Calculations on a Ti2InN (10-10)/MgF2 (100) junction with r2SCAN+rVV10 yield a shortest nearest-neighbour distance across the interface of 2.05 Å and an interface dipole of -0.16 eV.
Calculations on Pm-3m TaIr3(100) on Pm-3m SrTiO3(100) with r2SCAN+rVV10 yield a shortest nearest-neighbour distance across the interface of 2.07 Å and an interface dipole of 0.93 eV.